First-principles data

Q: What does r²SCAN+rVV10 give for a slab model of the orthorhombic Pca21 HfO2 (010) surface (free-standing, 6 cation layers) (polar c axis, coverage of 2 HCl per 26 Å² on each face) (remark: not checked against measurements; sensitive to the arrangement of H; the k-mesh can miss a band edge)?
A: The ionisation energy (mean of both faces) is 8.03 eV, the electron affinity (mean of both faces) is 3.78 eV and the calculated band gap (counting any surface states) is 4.2 eV.

Task: estimate the r²SCAN+rVV10 result for a slab model of the orthorhombic Pca21 ZrO2 (010) surface (free-standing, 4 cation layers) (polar c axis, coverage of 2 H2O per 27 Å² on each face) (remark: not checked against measurements; it may have no barrier to the lower form; sensitive to the arrangement of H; only metastable; the k-mesh can miss a band edge).
Answer: ionisation energy (mean of both faces) 7.29 eV, electron affinity (mean of both faces) 2.73 eV and calculated band gap (counting any surface states) 4.6 eV

Q: What does one-shot HSE06 on r²SCAN+rVV10 orbitals and geometries give for a t-Hf0.5Zr0.5O2 (100) slab in vacuum (P42/nmc, 3 cation layers) (indexed with a = 3.6 Å, b = 3.6 Å, c = 5.2 Å, alternating Hf/Zr layers, no adsorbates) (remark: not checked against measurements; the film left that phase as it relaxed, and what it became depends on the search; the k-mesh can miss a band edge)?
A: The ionisation energy (face with the higher vacuum level) is 7.79 eV, the ionisation energy (face with the lower vacuum level) is 7.69 eV, the electron affinity (face with the higher vacuum level) is 2.56 eV, the electron affinity (face with the lower vacuum level) is 2.46 eV and the calculated band gap (counting any surface states) is 5.2 eV.